DFT results

DFT-LDA predicts that Ge4S2SeTe in Pm (+2% biaxial strain in the (001) plane, other dimensions held) has an energy relative to the unstrained cell of 5.337 meV/atom and a mean in-plane stress, positive in tension of 2.110 GPa.
MACE-MPA-0+D3(BJ) (machine-learned potential) predicts that the indium gallium aluminum nitride InGa₂Al₂N₅ in R3m (under uniaxial strain of -1.5% in the [11̄00] direction) has an energy relative to the unstrained cell of 1.930 meV/atom and a uniaxial stress, positive in tension of -3.431 GPa.
GGA-PBEsol gives SrHfCu8Ge2 in Cmmm (-2.4% biaxial strain in the (010) plane, other dimensions held) (remark: doubtful) an energy relative to the unstrained cell of 17.45 meV/atom.
PET-MAD-S 1.6+D3(BJ) (machine-learned potential) gives the gallium aluminum oxide GaAlO₃ in R3̄ ((0001) plane strained biaxially by -1.6%) an energy relative to the unstrained cell of 7.904 meV/atom and a mean in-plane stress, positive in tension of -8.984 GPa.